Computed values

gaseous SiH2(CF3), name: dihydrido(trifluoromethyl)silicon | r²SCAN-D4//ωB97X-D3(BJ) (remark: not checked against measurements) | vertical ionization energy: 9.60 eV | adiabatic ionization energy (the cation is rearranged): 6.85 eV | vertical electron affinity: 1.40 eV | anion vertical detachment energy: 2.63 eV
gaseous V(SH)4, name: tetrakis(sulfanyl)vanadium | r²SCAN-D4//ωB97X-D3(BJ) (remark: not checked against measurements) | vertical ionization energy: 8.16 eV | adiabatic ionization energy: 7.92 eV | vertical electron affinity: 2.08 eV | adiabatic electron affinity: 2.57 eV | anion vertical detachment energy: 2.91 eV
gaseous Rh(CO), name: carbonylrhodium | PBE0-D3(BJ)//ωB97X-D3(BJ) (remark: not checked against measurements) | vertical ionization energy: 7.89 eV | adiabatic ionization energy: 7.79 eV | vertical electron affinity: 0.96 eV | adiabatic electron affinity: 1.17 eV | anion vertical detachment energy: 1.30 eV
gaseous InMeCl2, name: dichloro(methyl)indium | CCSD(T)//ωB97X-D3(BJ) (remark: not checked against measurements) | vertical ionization energy: 10.83 eV | adiabatic ionization energy: 9.95 eV | vertical electron affinity: 0.32 eV | adiabatic electron affinity: 1.60 eV | anion vertical detachment energy: 2.62 eV